With r2SCAN, we obtain for TaAu2Zn in P4/mmm a volume of 16.5 Å³ per atom.

Calculations on ZrTi2Ag in P4/mmm with r2SCAN yield a bulk modulus of 90 GPa.

With r2SCAN+rVV10 shifted to the HSE06 gap, we obtain for C<sub>7</sub>H<sub>7</sub>NO<sub>6</sub>Sr in P-1 an onset of direct absorption at 1 per μm of 4.83 eV, a calculated onset above band gap of 0.06 eV, an onset of direct absorption at 10 per μm of 5.17 eV, a direct absorption at 589 nm of 0.00 per μm and an efficiency of an ideal solar cell 0.5 μm thick by direct absorption of 0.0 %.

Calculations on Ni<sub>2</sub>Rh<sub>3</sub>Pt<sub>8</sub> in P-1 with r2SCAN yield a states at Fermi level with spin-orbit coupling of 1.20 per eV per atom and a cohesive energy with spin-orbit coupling of 5.13 eV/atom.

With r2SCAN, we obtain for Cu<sub>2</sub>P<sub>3</sub>O<sub>10</sub> in P2<sub>1</sub>/m a log moment slope with log volume of 0.02 and a hydrostatic bulk modulus of 85.7 GPa.

Calculations on Fr2PaBr6 in Fm-3m with r2SCAN+rVV10 yield an energy above hull of 0.0 meV/atom, a density of 5.57 g/cm³ and a formation energy with spin-orbit coupling of -1.939 eV/atom.

With r2SCAN, we obtain for EuPdPb<sub>2</sub> in Cmcm a quadrupole coupling size (Pd) of 50.6 MHz, a highest NQR line (Pd) of 14.1 MHz, a field gradient Vzz (Pb) of 26.8 ×10²¹ V/m² and a field gradient's asymmetry (Pb) of 0.65.

With r2SCAN, we obtain for KYTiO4 in Pbcm an electrons per atom (filled shells, O 2p) of 5.0 and a band centre from the valence band top (filled shells, O 2p) of -1.86 eV.